Within DFT-PBEsol, orthorhombic TiZrTa$_2$N$_4$ [Pmm2, orthorhombic] is found to have a volume of 10.5 Å³/atom.

Within DFT (LDA), tetragonal ordered In$_{0.4}$Al$_{0.6}$P [I-4m2, tetragonal] is found to have a mean electron effective mass of 0.36 m_e.

PdAg3N [Pm-3m] was studied in DFT-HSE06, where its theoretical band gap equals 0.00 eV.

orthorhombic Ta$_3$WCo$_2$ [Fmm2, orthorhombic] (+1.5% (001) biaxial strain, out-of-plane dimension fixed) was studied in DFT-r2SCAN (remark: without LO-TO splitting), where its highest zone-center phonon frequency equals 331 cm-1.

tetragonal AgBGeO$_4$ [I-4, tetragonal] was studied in DFT-r2SCAN, where its mean electron effective mass equals 0.40 m_e.

rhombohedral LuInB$_2$O$_6$ [R-3, rhombohedral] was studied in DFT-r2SCAN, where its static dielectric constant equals 10.6.

Within PET-MAD-S 1.6 (machine-learned potential), monoclinic GaAlSSe$_2$ [Cc, monoclinic] is found to have a formation energy of -0.92 eV/atom.

Sc2SnAs [R-3m] was studied in HISS (remark: without LO-TO splitting), where its highest zone-center phonon frequency equals 278 cm-1.

Within DFT-PBEsol, Mg2Zn2SSe3 [P3m1] is found to have a volume of 23.3 Å³/atom.

Within DFT-PBEsol, hexagonal CaLiP [P6$_3$/mmc, hexagonal] is found to have an elastic constant C13 of 26.25 GPa, an elastic constant C33 of 78.15 GPa, an elastic constant C44 of 46.27 GPa, a Poisson's ratio (Hill average) of 0.174, a longitudinal speed of sound in a polycrystal of 6.977 km/s and a transverse speed of sound in a polycrystal of 4.384 km/s.

Within DFT-PBEsol, tetragonal YTi$_2$Rh$_3$ [P4/mmm, tetragonal] is found to have a density of states within about 0.2 eV of the Fermi level of 0.780 states/eV per atom, a shear modulus (Hill average) of 51.87 GPa, a Young's modulus (Hill average) of 140.6 GPa, an elastic constant C11 of 225.3 GPa, an elastic constant C12 of 126.1 GPa and an elastic constant C13 of 122.7 GPa.

rhombohedral Ba$_2$BiNbO$_6$ [R-3, rhombohedral] was studied in DFT-r2SCAN, where its lattice constant a equals 6.095 Å, its lattice constant c equals 14.71 Å, its density equals 7.079 g/cm³, its mean distance to the nearest neighbour equals 2.178 Å, its shortest distance from O to its first shell of neighbours equals 1.998 Å and its longest distance from O to its first shell of neighbours equals 1.998 Å.